{"compound": "YScAg4", "space_group": "Cmmm", "method": "r2SCAN+rVV10", "E_form [eV/atom]": -0.3}
{"compound": "Sc6CuAuAl4", "space_group": "I4/mmm", "method": "HSE12s", "calculated energy gap [eV]": 0.0}
{"compound": "CuSO3", "space_group": "C2/m", "system": "Cu(i)^×, 30-atom cell, from the pure elements", "method": "rVV10", "energy of formation [eV]": 0.6}
{"compound": "Ta3W2Mo2P7", "space_group": "P3m1", "method": "MS-PBEl", "density of states within about 0.4 eV of the Fermi energy [states/eV per atom]": 0.346}
{"compound": "(110)-oriented wolframite-type scandium niobate surface", "space_group": "P2/c", "system": "7.3 Å film", "method": "PBEsol", "electron affinity [eV]": 3.7}
{"compound": "stannite Cu2CdGeTe4", "system": "Mn(Cd), 1 in 5", "method": "PET-OMat-S (machine-learned potential)", "ΔE_sub [eV]": 0.7}
{"compound": "CeMnSi", "space_group": "P4/nmm", "method": "r²SCAN", "density of states within about 0.4 eV of the Fermi energy [states/eV per atom]": 1.687}
{"compound": "BaHf2O5", "space_group": "C2/m", "system": "H(O) (site 5 of 8), 1 in 30", "method": "PBEsol", "remark": "doubtful", "net spin magnetization integrated over the cell [μB]": 0.327, "highest spin magnetic moment among all atomic sites [μB]": 0.029}
{"compound": "HfMoSn2Se8", "space_group": "C2/m", "method": "PBEsol+DMFT", "long-time d-shell moment in the paramagnet (maximum over sites) [μB]": 1.288, "max. instantaneous d moment [μB]": 2.144, "mass enhancement m*/m": 1.921}
{"compound": "Pt2S3Se", "system": "two-dimensional (2D) nanosheet", "method": "HSE06", "calculated largest spacing between adjacent energy levels near the Fermi level [eV]": 2.397, "calculated energy gap between occupied and unoccupied states [eV]": 2.397}
{"compound": "Hf2Ta2CN3", "space_group": "P-3m1", "method": "r²SCAN", "cell parameter a [Å]": 3.077, "cell parameter along the c axis [Å]": 10.92}
{"compound": "(001)-oriented TiMoSi surface", "space_group": "Pnma", "system": "12.0 Å film", "method": "r²SCAN", "density of states within about 0.2 eV of the Fermi energy [states/eV per atom]": 0.624}
{"compound": "USbTe", "space_group": "P4/nmm", "system": "V(Te)^×, 24-atom cell, from the pure elements", "method": "PET-OMat-S (machine-learned potential)", "energy of formation [eV]": 3.3}
{"compound": "Sn2In3AuS8", "space_group": "R3m", "method": "TM", "density of states within about 0.4 eV of the Fermi energy [states/eV per atom]": 0.106}
{"compound": "(001)-oriented Ti3Ta2C4 surface", "space_group": "C2/m", "system": "19.6 Å film", "method": "PBEsol", "work function φ [eV]": 3.8}
{"compound": "LaPdCd", "space_group": "P-62m", "method": "vdW-DF-cx", "calculated energy gap [eV]": 0.0}
{"compound": "WMoSSe3", "space_group": "P21/m", "system": "two-dimensional (2D) nanosheet, 1 layer", "method": "r2SCAN+D3(BJ)-ATM", "E_form [eV/atom]": -0.7}
{"compound": "Ba5Nb4O15", "space_group": "P-3m1", "system": "Na substituting for Ba (site 3 of 3), 1 in 5", "method": "r²SCAN", "net spin magnetization integrated over the cell [μB]": 1, "highest spin magnetic moment among all atomic sites [μB]": 0.166}
{"compound": "La2Fe2CoPtB4", "space_group": "C222", "method": "LDA", "E_form [eV/atom]": -0.5}
{"compound": "Sc3BiTe2", "space_group": "I4/mmm", "method": "HSE06", "density of states within about 0.2 eV of the Fermi energy [states/eV per atom]": 0.499}
{"compound": "(001)-oriented LuBiO4 surface", "space_group": "P21/c", "system": "7.6 Å film", "method": "TASK", "electron affinity [eV]": 5.4}
{"compound": "(100)-oriented Pb5Se4Te surface", "space_group": "Immm", "system": "8.7 Å film", "method": "LDA", "remark": "doubtful: it includes the strain energy of another functional's geometry", "surface energy σ [J/m2]": 0.4}
{"compound": "(100)-oriented Ta2Ge surface", "space_group": "Pnma", "system": "13.6 Å film", "method": "HSEsol", "remark": "doubtful: it includes the strain energy of another functional's geometry", "surface energy σ [J/m2]": 3.4}
{"compound": "Ti3Pt2NiSi3", "space_group": "P3m1", "method": "HSE06", "calculated largest spacing between adjacent energy levels near the Fermi level [eV]": 1.355, "calculated energy gap between occupied and unoccupied states [eV]": 1.355}